At the r²SCAN level, La2PtGe6 (C2/m) shows a states at the Fermi level of 0.22 per eV per atom.